DFT results

crystal & space group & theory & calculated minimum direct band gap (G0W0+SOC) [eV] & calculated difference between the direct and fundamental band gaps (G0W0+SOC) [eV] \\
\hline
rhombohedral Hg$_{2}$HfF$_{6}$ (mercury hafnium fluoride) & R3m, No. 160 & G0W0 from r2SCAN (with r2SCAN's spin-orbit coupling added) & 4.61 & 0.22 \\
tetragonal cadmium telluromolybdate & P-42$_{1}$m, No. 113 & G0W0 from r2SCAN (with r2SCAN's spin-orbit coupling added) & 5.07 & 0.06 \\
rhombohedral tricalcium tungstate & R3, No. 146 & G0W0 from r2SCAN (with r2SCAN's spin-orbit coupling added) & 5.64 & 0.07 \\
triclinic KI$_{5}$O$_{13}$ & P1, No. 1 & G0W0 from r2SCAN (with r2SCAN's spin-orbit coupling added) & 4.90 & 0.11 \\
tetragonal lithium tetrachloroaluminate & I-4, No. 82 & G0W0 from r2SCAN & 9.34 & 0.21 \\
rhombohedral Mg$_{2}$ScSbO$_{6}$ & R3, No. 146 & G0W0 from r2SCAN (with r2SCAN's spin-orbit coupling added) & 6.59 & 0.07 \\
monoclinic InTeBr & P2$_{1}$/c, No. 14 & G0W0 from r2SCAN (with r2SCAN's spin-orbit coupling added) & 2.80 & 0.00 \\
rhombohedral Sr$_{2}$AsH & R-3m, No. 166 & G0W0 from r2SCAN (with r2SCAN's spin-orbit coupling added) & 2.43 & 0.20 \\
monoclinic Cs$_{2}$GeSe$_{3}$ & C2/m, No. 12 & G0W0 from r2SCAN (with r2SCAN's spin-orbit coupling added) & 3.68 & 0.11 \\
orthorhombic Na$_{2}$PtO$_{2}$ (sodium platinum oxide) & Immm, No. 71 & G0W0 from r2SCAN (with r2SCAN's spin-orbit coupling added) & 3.73 & 0.17 \\
MgGaCl3 & R3m & G0W0 from r2SCAN (with r2SCAN's spin-orbit coupling added) & 6.54 & 0.00 \\
monoclinic Ac$_{3}$ScO$_{6}$ (actinium scandium oxide) & P2$_{1}$/c, No. 14 & G0W0 from r2SCAN (with r2SCAN's spin-orbit coupling added) & 5.64 & 0.00 \\
cubic ordered TlI$_{0.5}$Cl$_{0.5}$ & Fm-3m, No. 225 & G0W0 from r2SCAN (with r2SCAN's spin-orbit coupling added) & 2.74 & 0.63 \\
tetragonal BaAgSeF & P4/nmm, No. 129 & G0W0 from r2SCAN (with r2SCAN's spin-orbit coupling added) & 2.58 & 0.00 \\
orthorhombic cesium iodate & Pmn2$_{1}$, No. 31 & G0W0 from r2SCAN (with r2SCAN's spin-orbit coupling added) & 5.09 & 0.00 \\
triclinic NaSb$_{3}$O$_{4}$I$_{2}$ & P1, No. 1 & G0W0 from r2SCAN (with r2SCAN's spin-orbit coupling added) & 3.43 & 0.26 \\